First-principles data

Formula; Symmetry; Theory; Electron effective mass [mₑ]
CsLiZn₂P₂; P3̄m1; PBEsol; 0.13
In₂AlGaSSe₃; Cm; rVV10; 0.10